{"compound": "Y₂AuZn₃Ga₄", "space_group": "C222", "system": "substitutional Cd impurity at the Ga site (Cd_{Ga}) (site 1 of 3), 1 in every 12 substituted", "method": "r2SCAN+SOC", "DOS within ~0.4 eV of EF [states/eV per atom]": 0.306}
{"compound": "BaPtGe3", "space_group": "I4mm", "system": "Cu substituting for Pt, 1 in 5", "method": "PBEsol", "DOS within ~0.4 eV of EF [states/eV per atom]": 0.327}
{"compound": "Cs₂PdH₄(100)", "space_group": "P4₂/mnm", "system": "t_film = 15.3 Å", "method": "LDA", "ionization potential [eV]": 4.38}
{"compound": "K₂Au₂ZrTe₄", "space_group": "C222", "method": "SCAN+rVV10", "cell volume per atom [Å3/atom]": 31.3}
{"compound": "La2Lu2Te2SeS", "space_group": "P2/m", "method": "r²SCAN", "heat of formation [eV per atom]": -1.78}
{"compound": "ThBrCl", "space_group": "P2₁/m", "system": "free-standing 2D crystal, layer number N = 1", "method": "rVV10", "DOS within ~0.2 eV of EF [states/eV per atom]": 0.498}
{"compound": "Mg₃WRh₄(100)", "space_group": "I4/mmm", "system": "t_film = 10.9 Å", "method": "HSE06", "work function Φ [eV]": 4.41}
{"compound": "CaTiIr₂Ge(100)", "space_group": "I-4m2", "system": "t_film = 8.1 Å", "method": "HSE12s", "DOS within ~0.2 eV of EF [states/eV per atom]": 0.534}
{"compound": "Sr₄SnP", "space_group": "P4/mmm", "system": "neutral Sn-on-P antisite defect (Sn_{P}), 24-atom cell, μi = μi(pure element)", "method": "PET-MAD-S 1.6 (machine-learned potential)", "formation energy E_f [eV]": 0.70}
{"compound": "BaZn2Ga6", "space_group": "P4/mmm", "system": "neutral Ga vacancy (10-fold site), 36-atom cell, from the pure elements", "method": "HSE06", "remark": "doubtful: it includes the strain energy of another functional's geometry", "formation energy E_f [eV]": -0.39}
{"compound": "Ti₂Cu₃Al(10-10)", "space_group": "P6₃/mmc", "system": "t_film = 12.8 Å", "method": "PBEsol", "work function Φ [eV]": 4.00}
{"compound": "La₅Rh₂Bi", "space_group": "Fmmm", "system": "substitutional Sb impurity at the Bi site (Sb_{Bi}), 1 in every 4 substituted", "method": "MS-B86bl", "remark": "doubtful: it includes the strain energy of another functional's geometry", "substitution energy E_sub [eV]": -0.41}
{"compound": "Mg₂PtH₄", "space_group": "Fmmm", "method": "r²SCAN", "DOS within ~0.4 eV of EF [states/eV per atom]": 0.086}
{"compound": "β-MoSi₂", "system": "substitutional Cd impurity at the Si site (Cd_{Si}), 1 in every 18 substituted", "method": "r²SCAN", "substitution energy E_sub [eV]": 2.28}
{"compound": "Rh₄Co(100)", "space_group": "C2/m", "system": "t_film = 11.4 Å", "method": "EV93", "work function Φ [eV]": 4.21}
{"compound": "Mg3Sc4Al", "space_group": "P4/mmm", "system": "(110) surface, 7.4 Å film", "method": "vdW-DF2", "work function Φ [eV]": 3.99}